Calculated properties

| Formula | Space group | System | Functional | Remark | Result |
|---|---|---|---|---|---|
| GaAl2B2N5 | Imm2 | - | PBEsol | without LO-TO splitting | highest Γ-point phonon frequency 983 cm⁻¹ |
| Cu2ZnSiS3Se | Cm | - | r2SCAN | - | ΔEf -0.64 eV/atom |
| La5Y3Sb8 | R-3m | Hf substituting for Y, 1 in 6 | PBEsol | - | computed E_LUMO − E_HOMO 0.000 eV |
| YInIr2O7 | Imma | - | PBEsol | - | ΔEf -1.68 eV/atom |